Simulation summary

* ordered VS0.5Se1.5 in #156: LDA (remark: doubtful: it includes the strain energy of another functional's geometry) energy of formation -0.81 eV per atom
* Sr2ZrNbO6 in #123, P4/mmm symmetry prior to optimization: SCAN (remark: doubtful: it includes the strain energy of another functional's geometry) energy of formation -3.38 eV per atom
* AgCrSSe in #160: PET-OMat-S (machine-learned potential) energy of formation -0.35 eV per atom
* InGaSe2Te in P3m1: LDA energy of formation -0.36 eV per atom